DFT results

Compound; System; Functional; Remark; Net Ru growth per cycle (300 °C) [atoms/nm²]
Ru(C6H6)(CHD)-based thermal ALD of Ru on a Ru(0001) substrate with N2O as the counter-reactant; doses: 10 Pa for 2 s then 100 Pa for 10 s, with 5 s purges, chd: 1,3-cyclohexadiene; a mean-field microkinetic model on rev-vdW-DF2 (worse than guessing on published processes); "this model missed its lab check; the model has no sink for the precursor's carbon, so any that stays limits growth; self-limited growth, with solid C favoured"; 1.7